DFT results

We ran HSE06 on the (001) Au5In2 surface (space group No. 15) (3.8 Å film) (remark: doubtful: it includes the strain energy of another functional's geometry) and found that its surface energy is 0.71 J/m².
We ran LDA on MoP2 (space group No. 36) and found that its density of states within about 0.4 eV of the Fermi level is 0.185 states/eV per atom.
We ran PBEsol on V2MoAl (space group No. 131) and found that its density of states within about 0.4 eV of the Fermi level is 1.197 states/eV per atom, its shear modulus (Hill average) is 60.32 GPa, its Young's modulus (Hill average) is 164.0 GPa, its elastic constant C11 is 331.0 GPa, its elastic constant C12 is 119.8 GPa and its elastic constant C13 is 140.9 GPa.
When Ca2RhIn8 (space group No. 123) is calculated with HSE06, the density of states within about 0.4 eV of the Fermi level is 0.352 states/eV per atom.
When the (010) surface of WCo5Pt6 (space group Cmmm) (11.3 Å film) is calculated with PBEsol+DMFT, the largest lasting moment of a d shell in the paramagnet is 1.794 μB and the largest instantaneous moment of a d shell is 1.950 μB.
When the (010) surface of K2TlBr3 (space group Immm) (13.1 Å film) is calculated with HSE06, the electron affinity is 1.38 eV.
We ran MS-B86bl on the point defect In(Al) (next to 6 Al, 6 Ni and 2 Pt) in PtNi2Al3 (space group No. 47) (1 in 12) (remark: doubtful: it includes the strain energy of another functional's geometry) and found that its substitution energy is 1.49 eV.
We ran r²SCAN on the point defect Cl(O) in quadruple perovskite LaCr4Cu3O12 (1 in 24) (remark: doubtful) and found that its lattice constant a is 7.383 Å, its mean distance from the doped site to its 3 nearest neighbours is 2.201 Å and its change in volume per atom is 3.207 %.
We ran r²SCAN on the point defect Zr(Ga) in chalcopyrite AgGaS2 (space group No. 122) (25% Zr) and found that its lattice constant a is 5.734 Å, its lattice constant c is 10.90 Å, its mean distance from the doped site to its 4 nearest neighbours is 2.465 Å and its change in volume per atom is 4.053 %.
We ran PET-MAD-S 1.6 (machine-learned potential) on CdSbTe2Cl (space group No. 12) and found that its formation energy is -0.53 eV per atom.
We ran r²SCAN+D3(BJ) on a free-standing 2D crystal of AsP (space group No. 10) (2 layers) and found that its electron affinity is 4.22 eV.
We ran TM on the (010) Y5HfP6 surface (space group No. 12) (17.6 Å film) (remark: doubtful: it includes the strain energy of another functional's geometry) and found that its surface energy is 1.64 J/m².
When a sheet of Hf2S3Se (space group Pm) (3 layers) is calculated with r²SCAN+D3(BJ), the cleavage energy is 0.35 J/m².
When the point defect Si(Ga) (site 3 of 3) in In5Ga3Sb8 (space group No. 1) (1 in 6) is calculated with HSE06, the calculated gap between filled and empty levels is 0.000 eV.
When Cl substituting for O in ScAl2CNO (space group R-3m) (1 in 8) is calculated with r²SCAN+D3(BJ)-ATM (remark: doubtful), the net spin moment of the cell is 0.000 μB and the largest spin moment on one atom is 0.000 μB.
When Ge substituting for Sb in Ti2PSb (space group P63/mmc) (1 in 8) is calculated with HISS, the density of states within about 0.4 eV of the Fermi level is 0.335 states/eV per atom.
When Co substituting for Ga in GaS (space group R-3m) (1 in 14) is calculated with r²SCAN+D3(BJ), the lattice constant a is 3.601 Å, the lattice constant c is 22.90 Å, the mean distance from the doped site to its 4 nearest neighbours is 2.277 Å and the change in volume per atom is -0.647 %.
When Co3RhAs4P4 (space group No. 1) is calculated with r²SCAN, the formation energy is -0.48 eV per atom.
We ran BLYP on CdZn2SSe2 (space group No. 119) and found that its mean electron effective mass is 0.10 electron masses.
We ran HSE03 on a neutral S vacancy (site 1 of 3) in Mo2S3Te (space group P2/m) (24-atom cell) and found that its calculated gap between filled and empty levels is 0.171 eV.
When the neutral point defect V(N) (site 3 of 5) in Ga4Al2N5P (space group No. 8) (36-atom cell) is calculated with r²SCAN+D4, the calculated widest gap near the Fermi level is 0.280 eV and the calculated gap between filled and empty levels is 0.280 eV.
When the point defect Ru(Fe) (next to 4 Fe and 8 Ni) in Fe5Ni4 (space group No. 139) (1 in 15) is calculated with PET-OMat-S (machine-learned potential), the substitution energy is 0.32 eV.
We ran PBEsol on the (010) KTlCu2Cl4 surface (space group No. 23) (11.0 Å film) and found that its surface energy is 0.16 J/m².
When Te substituting for Se in 2H-NbSe2 (space group P63/mmc) (1 in 16) is calculated with optB88-vdW (remark: doubtful: the cells may differ in a second way, such as a distortion that only some of them made, so their differences needn't come from the stated change), the density of states within about 0.4 eV of the Fermi level is 0.714 states/eV per atom.